Computed values

[PBEsol on HSE06 geometries] sinoite (disilicon dinitride oxide), Si-site Co, charge +1, spin 3, about C1 symmetry, nucleus: N with 2 Si at 1.75 to 1.76 Å and 1 Co at 1.90 Å, 1.9 Å from the atom with the most spin (remark: not a gapped ground state in this method): a_iso(¹⁴N) = 7.67 MHz, axial part b of the ¹⁴N hyperfine interaction (A∥ = a_iso + 2b) = 2.40 MHz, ¹⁴N quadrupole coupling constant e²qQ/h = 0.81 MHz, local spin population from Voronoi analysis = 0.588 electrons
[r2SCAN on HSE06 geometries] wurtzite aluminum nitride (P63mc, hexagonal), complex formed by Al-site Ga and N-site C, charge +1, spin 1, about C1 symmetry, nucleus: N with 4 Al at 1.85 to 1.93 Å, 3.14 Å from the atom with the most spin (remark: in a test radical the isotropic part was over 25% off the all-electron value): a_iso(¹⁴N) = 2.67 MHz, axial part b of the ¹⁴N hyperfine interaction (A∥ = a_iso + 2b) = 1.74 MHz
[DD-PBE0 on HSE06 geometries] beta-silicon nitride (P63/m, hexagonal), Si-site Hg, charge 0, spin 1, about Cs symmetry, nucleus: N with 2 Si at 1.71 Å and 1 Hg at 2.16 Å, 3.15 Å from the atom with the most spin: a_iso(¹⁴N) = 8.74 MHz, axial part b of the ¹⁴N hyperfine interaction (A∥ = a_iso + 2b) = 14.2 MHz, ¹⁴N quadrupole coupling constant e²qQ/h = 4.27 MHz, local spin population from Voronoi analysis = 0.555 electrons